DFT results

Q: What does HSE06 give for the (11-20) KHS surface (R3m) (12.3 Å thin film)?
A: The surface energy is 0.20 J/m2.

Task: estimate the r2SCAN result for the (11-20) surface of Co5Cu2 (R-3m) (3.7 Å film).
Answer: surface energy 2.35 J/m2

Q: What does PET-OMat-S (machine-learned potential) give for the (110) Ir3Co4Pt surface (P4mm) (7.5 Å thin film)?
A: The surface energy is 2.47 J/m2.

Q: What does PBEsol give for the (11-20) MoRu2Co surface (P-6m2) (8.1 Å thin film)?
A: The surface energy is 2.96 J/m2.

Task: estimate the HSE06 result for the (101) ScCuOS surface (P4/nmm) (13.2 Å thin film) (remark: doubtful: it includes the strain energy of another functional's geometry).
Answer: surface energy 0.17 J/m2

Task: estimate the HSE06 result for the (100) LaRhSiN surface (P4/nmm) (7.9 Å thin film) (remark: doubtful: it includes the strain energy of another functional's geometry).
Answer: surface energy 1.57 J/m2

Q: What does r2SCAN give for the (100) Sc4FeRh3 surface (I4/mmm) (6.7 Å thin film) (remark: doubtful)?
A: The surface energy is 1.70 J/m2.

Q: What does PET-OMAD-S (machine-learned potential) give for the (100) MgGa2SiN4 surface (I-42m) (6.8 Å thin film)?
A: The surface energy is 3.22 J/m2.

Q: What does HSE06 give for the (001) Rh2Sn surface (Pnma) (8.0 Å thin film) (remark: doubtful: it includes the strain energy of another functional's geometry)?
A: The surface energy is 1.75 J/m2.

Task: estimate the PBEsol result for the (010) Mg2CdZnS4 surface (Cm) (4.0 Å thin film).
Answer: surface energy 0.44 J/m2

Task: estimate the HSE06 result for the (11-20) Co3Ni surface (R-3m) (6.1 Å thin film) (remark: doubtful: it includes the strain energy of another functional's geometry).
Answer: surface energy 1.86 J/m2

Q: What does HISS give for the (110) V4W3Cr surface (P4/mmm) (4.3 Å thin film) (remark: doubtful: it includes the strain energy of another functional's geometry)?
A: The surface energy is 3.50 J/m2.

Q: What does MACE-MPA-0 (machine-learned potential) give for the (110) Sc5Co4Pd surface (P4/mmm) (8.7 Å thin film)?
A: The surface energy is 1.48 J/m2.

Task: estimate the HSE12s result for the (110) surface of BaYAgSe3 (Cmcm) (12.1 Å film) (remark: doubtful: it includes the strain energy of another functional's geometry).
Answer: surface energy 0.55 J/m2

Q: What does LDA give for the (110) Sc6S5 surface (C2/m) (15.5 Å thin film) (remark: doubtful: it includes the strain energy of another functional's geometry)?
A: The surface energy is 1.43 J/m2.

Q: What does PBEsol give for the (010) AgCu9 surface (C2/m) (7.2 Å thin film)?
A: The surface energy is 1.71 J/m2.

Task: estimate the PBEsol result for the (110) surface of W5Mo4 (I4/mmm) (13.3 Å film).
Answer: surface energy 3.28 J/m2

Task: estimate the PBEsol result for the (100) Ga2AlAs3 surface (C2) (18.0 Å thin film).
Answer: surface energy 0.77 J/m2

Task: estimate the MACE-MPA-0 (machine-learned potential) result for the (11-20) Co4NiCu surface (P3m1) (7.4 Å thin film).
Answer: surface energy 2.35 J/m2

Q: What does MS1 give for the (10-10) rhombohedral Ni3Se2 surface (10.3 Å thin film) (remark: doubtful: it includes the strain energy of another functional's geometry)?
A: The surface energy is 0.90 J/m2.

Task: estimate the vdW-DF3-opt2 result for the (110) Sc2PdAg surface (Fm-3m) (4.7 Å thin film) (remark: doubtful: it includes the strain energy of another functional's geometry).
Answer: surface energy 1.29 J/m2

Q: What does LDA give for the (110) ordered Mg0.5Zn0.5Pd surface (P4/mmm) (8.3 Å thin film) (remark: doubtful: it includes the strain energy of another functional's geometry)?
A: The surface energy is 1.72 J/m2.

Task: estimate the PBEsol result for the (001) surface of Ba2IrO4 (I4/mmm) (6.6 Å film).
Answer: surface energy 0.46 J/m2

Task: estimate the r2SCAN result for the (010) ordered CuTe0.5Se1.5 surface (Cc) (17.1 Å thin film).
Answer: surface energy 0.21 J/m2

Task: estimate the HISS result for the (11-20) surface of BaLa2Pt (R-3m) (6.3 Å film) (remark: doubtful: it includes the strain energy of another functional's geometry).
Answer: surface energy 0.65 J/m2

Task: estimate the r2SCAN result for the (010) InGa3N2Sb2 surface (Cm) (5.7 Å thin film).
Answer: surface energy 0.46 J/m2

Task: estimate the TM result for the (100) FeIr2Rh surface (I4/mmm) (3.8 Å thin film) (remark: doubtful: it includes the strain energy of another functional's geometry).
Answer: surface energy 3.27 J/m2

Q: What does r2SCAN give for the (11-20) LaLuO3 surface (P63/mmc) (5.7 Å thin film)?
A: The surface energy is 1.23 J/m2.

Task: estimate the r2SCAN result for the (010) surface of AgZnGaSe3 (Cm) (8.0 Å film).
Answer: surface energy 0.31 J/m2

Q: What does r2SCAN+SOC give for the (001) Hf2VC3 surface (I4/mmm) (13.3 Å thin film)?
A: The surface energy is 1.63 J/m2.

Task: estimate the r2SCAN+SOC result for the (100) CaPtSiGe2 surface (I4mm) (8.7 Å thin film) (remark: doubtful: it includes the strain energy of another functional's geometry).
Answer: surface energy 0.82 J/m2

Task: estimate the BLYP result for the (100) Ba2MgAsSb surface (Cmc21) (9.5 Å thin film) (remark: doubtful: it includes the strain energy of another functional's geometry).
Answer: surface energy 0.60 J/m2